Calculated properties

Within r2SCAN+rVV10, the reaction NH3(g) → NH2* + H* (dissociative adsorption; NH2 goes to the In atom and H to the P atom) at two bonded surface atoms (bare In and bare P) on clean InP(110) (1.47 nm² cell) is found to have a zero-point correction to the activation barrier (from the adsorbed state) of -0.14 eV, a zero-point correction to the transition-state energy (relative to the separated reactants) of -0.04 eV, a zero-point correction to the adsorption energy before reaction of 0.10 eV and a zero-point correction to the reaction energy (from the separated reactants to the product) of -0.01 eV. Within ωB97X-D3(BJ), gas-phase abstraction from RuF5 by GeH3 to form RuF4 and GeH3F is found to have a Ru-F distance (reacting bond in the first reactant) of 1.83 Å, a Ru-F Mayer bond order (reacting bond in the first reactant) of 0.89 and a Hirshfeld charge on the Ru in the first reactant of 1.02 e. an unsupported 8-cation-layer Hf<sub>0.5</sub>Zr<sub>0.5</sub>O<sub>2</sub> (011) slab cleaved from the antipolar Pbca phase (indexed on a 10.0 × 5.2 × 5.1 Å cell, Hf and Zr in alternate planes, with 3 H2O taken up on each face per 73 Å² cell) was studied in PBEsol on r2SCAN+rVV10 geometries (remark: not checked against measurements), where its energy relative to the bulk monoclinic (P21/c) phase and free H2O at 0 K equals 181.0 meV per cation and its energy of the crystal that it was cut from relative to the bulk monoclinic (P21/c) phase equals 40.9 meV per cation. Within r2SCAN with half a core hole, an O atom (neighbours Ga at 1.82 Å (which has 4 O), Ga at 1.87 Å (4 O), Ga at 2.11 Å (6 O)) in Ga<sub>2</sub>O<sub>3</sub> with an amorphous structure (defect-free, quenched sample 5, 1 eV broadening, energy scale calibrated to ZnO's measured peak) (remark: such values missed their lab check; a learned potential made the glass) is found to have an onset of the O K-edge absorption (where the cross-section reaches 0.25 Mb) of 532.47 eV, a centroid of the O K-edge absorption (over 528 to 548 eV) of 539.12 eV, a peak energy of the O K-edge absorption (1st of 4 peaks) of 534.8 eV, a peak energy of the O K-edge absorption (2nd of 4 peaks) of 538.9 eV, a peak energy of the O K-edge absorption (3rd of 4 peaks) of 541.3 eV and a peak energy of the O K-edge absorption (4th of 4 peaks) of 546.3 eV. The divacancy in diamond-cubic germanium (net spin 1 μB at charge -1 and 2 μB at charge -2) was studied in DFT-HSE06 (remark: the spin is unsure; a lower electronic state was found; less sure for a partly filled level; depends on the cell's size; such barriers missed their lab check, and real ones can be far lower), where its Marcus capture barrier (electron capture at charge -1) equals 2.46 eV and its Marcus capture barrier (hole capture at charge -2) equals 1.03 eV. Within DFT-HSE06, C on N's site next to Mg on Si's site in β-Si3N4 [P63/m] (charge 0, spin 1/2, on the N site with 3 Si at a mean 1.73 Å, about C1 symmetry, nucleus: N with 3 Si at 1.71 to 1.72 Å, 2.56 Å from the atom with the most spin) is found to have a net p spin on the atom (in its PAW sphere) of 0.030 electrons. The reaction O-H* + ZnCl2 → O-ZnCl* + HCl (first ligand exchange) on hydroxylated monoclinic HfO2(-111), with 2.3 terminal OH and 2.3 bridging OH per nm² (1.31 nm² cell) was studied in RPBE//r2SCAN+rVV10 (remark: not checked against measurements), where its adsorption energy before reaction (negative if bound) equals -0.86 eV, its reaction energy (from the separated reactants to the separated products) equals 1.15 eV, its reaction energy (from the separated reactants to the separated products, at the best site found) equals 0.65 eV, its reaction energy (from the separated reactants to the adsorbed products, before desorption) equals 1.16 eV and its desorption energy of the gaseous product equals 0.00 eV. interstitial C near the interface of SiO2 on 4H-SiC(1-100) (0.9 Å into the 4H-SiC from interface 1, bonded to 3 C at charge +2, bonded to 3 C + 1 Si at charge -2, Fermi level at the VBM of 4H-SiC, against graphite) was studied in DFT-r2SCAN (remark: one site in one model; includes a wider rearrangement of the stack; not checked against measurements), where its formation energy (charge +2) equals 1.93 eV. Within r2SCAN+rVV10, polar orthorhombic (Pca21) Hf<sub>0.5</sub>Zr<sub>0.5</sub>O<sub>2</sub> with Sr on 3.12% of the cation sites and compensating vacancies on 1.56% of the O sites (clamped to the polar phase's (001) plane at -1% biaxial strain, in its own lowest orientation, one quasi-random Zr16Hf15SrO63 cell) is found to have a mean Bader charge of Sr of 1.59 e, a mean Bader charge of Hf of 2.72 e, a mean Bader charge of Zr of 2.68 e and a mean Bader charge of O of -1.35 e. Ti(OiPr)4 adsorbed on hydroxylated rutile SnO2(110), with 4.7 terminal OH and 4.7 bridging OH per nm² (coverage 0.58 per nm², intact) was studied in r2SCAN+rVV10 (remark: at best metastable, as a reacted form is lower in r2SCAN+rVV10), where its deformation energy of the surface equals 0.69 eV, its deformation energy of the adsorbate equals 0.57 eV, its interaction energy of the deformed adsorbate and surface equals -2.82 eV and its nonlocal dispersion term of the adsorption energy equals -0.84 eV. Within RPBE//rev-vdW-DF2, the reaction Rh(acac)(CO)<sub>2</sub>* → Rh(CO)<sub>2</sub>* + acac* on Rh(111) precovered with 3.8 CO per nm² (1.57 nm² cell, acac: acetylacetonate) is found to have an activation barrier from the adsorbed reactant of 1.14 eV, an energy of the transition state relative to the gas-phase reactant of 0.58 eV and an energy of the transition state less that on the clean surface, both relative to the gas of 0.35 eV. B on the Ga site next to Mn on the Ga site in alpha-gallium nitride (charge +2, spin 1, about Cs symmetry, nucleus: Ga with 4 N at 1.93 to 2.03 Å, 3.19 Å from the atom with the most spin, mean of 2 alike) was studied in DD-PBE0 on HSE06 geometries, where its quadrupole coupling eQVzz/h of ⁶⁹Ga equals 21.8 MHz and its net spin on the atom (in its Voronoi cell) equals 0.008 electrons. Within CCSD(T) with measured sublimation enthalpies and rev-vdW-DF2's formation energy of the solid, the gas-to-solid reaction Mo(N(CH<sub>3</sub>)<sub>2</sub>)4(g) + 2 SiH<sub>3</sub>CH<sub>3</sub>(g) → MoSi<sub>2</sub>(s) + 4 CH<sub>3</sub>NCH<sub>2</sub>(g) + 5 H<sub>2</sub>(g) + 2 CH<sub>3</sub>(g) is found to have a reaction enthalpy at 298 K of 4.14 eV. Within r2SCAN+rVV10, the band of the O-H stretch of OH bonded to Ga (one mode per cell) at the reacting site after the step O-AlCl2* + H2O → O-AlCl(OH)* + HCl (earlier: AlCl3 monomer binds at O-H and loses Cl as HCl) on amorphous InGaZnO<sub>4</sub> surface model (OH coverage = 6.9 nm⁻²) (1.2 nm² cell) (remark: such values missed their lab check in r2SCAN+rVV10; one small patch, and a learned potential made the glass; noisy force constants; the product may have lower forms) is found to have a harmonic wavenumber of 3800 cm-1, an anharmonic wavenumber (Morse estimate) of 3614 cm-1 and a harmonic wavenumber with D in place of H of 2766 cm-1. Within DFT-PBEsol, the band of the scissor of AsH2 bonded to Ge (one mode per cell) at the reacting site after the step AsH3(g) → AsH2* + H* (at two bonded surface atoms (bare Ge and bare Ge)) on otherwise H-covered Si(110) (1.3 nm² cell) (remark: the product may have lower forms) is found to have a harmonic wavenumber of 923 cm-1. (100) cleavage with Sc replacing Mo atoms at the fracture plane in molybdenum [Im-3m, cubic] (2.52 Sc per nm² or 1 per 4 primitive cells of the plane, neutral cell, cut between atomic planes 1.58 Å apart) was studied in PBEsol on rescaled r2SCAN geometries (remark: the same calculation in r2SCAN missed its lab check; may be of another magnetic state), where its change in the relaxed work of separation per Sc atom (its segregation energy from the crystal to the new surface, negative if it embrittles) equals -1.63 eV and its relative change in the relaxed work of separation (from the pure crystal's) equals -9.4 %. Within DFT-r2SCAN, Ni on Si's site in ZrSiO4 [I41/amd] is found to have a Bader charge of the Ni atom (defect charge -1) of 1.52 e, a Bader charge of the Ni atom (defect charge -2) of 1.27 e and a Bader charge of the Ni atom (defect charge -3) of 0.90 e. Within ωB97M-V/SMD//B3LYP-D4 with no outer waters, the aqueous equilibrium [TaO(OH)4(H2O)]⁻ + C6H6O ⇌ [Ta(C6H5O)(OH)5]⁻ + H2O (ligand, in any protonation state: phenolate) (remark: not checked against measurements, and ωB97M-V/SMD's mean absolute error on binding constants is 9.3 log units) is found to have a log10 of the equilibrium constant at 25 °C of 1.5 and a standard Gibbs energy of reaction at 25 °C of -8.6 kJ/mol. Hf on Ge's site next to interstitial H in α-quartz GeO2 [P3121] (charge 0, spin 1/2, about C1 symmetry, nucleus: O with 1 Ge at 1.72 Å and 1 Hf at 1.93 Å, 3.38 Å from the atom with the most spin) was studied in DFT-HSE06 (remark: this charge is never the stable one), where its net p spin on the atom (in its PAW sphere) equals 0.005 electrons. The band of the Mo-Cl stretch of Cl bonded to Mo (mixed with the skeletal bend at Mo bonded to three Cl and two O; the higher in wavenumber of 2 such; 2 modes per cell) at the reacting site after the step O-MoCl4* + H2O → O-MoCl3(OH)* + HCl (earlier: MoCl5 binds at O-H and loses Cl as HCl) on surface-hydroxylated α-Al<sub>2</sub>O<sub>3</sub>(0001) with bridge-bonded OH at an areal density of 15.3 nm⁻² (1.4 nm² cell) was studied in r2SCAN+rVV10 (remark: such values missed their lab check in r2SCAN+rVV10; the product may have lower forms; less sure, as it couples to atoms that were held), where its harmonic wavenumber of the band's lowest mode equals 373 cm-1 and its harmonic wavenumber of the band's highest mode equals 385 cm-1. SiGe (F-43m) with Be on 1.56% of the Si sites (3.7×10²⁰ cm⁻³) (ordered alloy, periodic array of neutral dopants, at the undoped r2SCAN lattice, no spin-orbit coupling) was studied in DFT-r2SCAN (remark: the same calculation in HSE06 missed its lab check), where its calculated change in the band gap (undoped host with as many holes in jellium) equals 0.016 eV, its optical effective mass (undoped host with as many holes in jellium) equals 0.318 m_e and its unscreened plasma energy (undoped host with as many holes in jellium) equals 1.78 eV. Within DFT-r2SCAN, (0001) cleavage with Y replacing Ru atoms at the fracture plane in ruthenium [P6<sub>3</sub>/mmc, hexagonal] (3.95 Y per nm² or 1 per 4 primitive cells of the plane, neutral cell, cut between atomic planes 2.13 Å apart) is found to have a traction (at a rigid opening of 0.25 Å) of 24.9 GPa, a traction (at a rigid opening of 0.45 Å) of 31.4 GPa, a traction (at a rigid opening of 0.59 Å) of 32.3 GPa, a traction (at a rigid opening of 0.65 Å) of 32.1 GPa, a traction (at a rigid opening of 0.9 Å) of 29.2 GPa and a traction (at a rigid opening of 1.4 Å) of 19.3 GPa. zinc telluride [F-43m, cubic] (in tension along [100], other stresses relaxed) was studied in DFT-r2SCAN (remark: past the first instability in r2SCAN), where its volume change (at 45% tensile strain) equals 21.7 % and its volume change (at 47.5% tensile strain) equals 20.8 %. Within DFT-HSE06, La on the Hf site next to La on the Hf site in hafnium silicate [I4<sub>1</sub>/amd, tetragonal] (charge -1, spin 1/2, about C2h symmetry, nucleus: O with 1 Si at 1.61 Å and 2 La at 2.33 to 2.38 Å, with the most spin, mean of 2 alike) is found to have a principal ¹⁷O hyperfine value (smallest in size) of 22.4 MHz, a principal ¹⁷O hyperfine value (middle in size) of 23.3 MHz, a principal ¹⁷O hyperfine value (largest in size) of -106 MHz and a core-polarization part of the isotropic ¹⁷O hyperfine coupling of 36.5 MHz.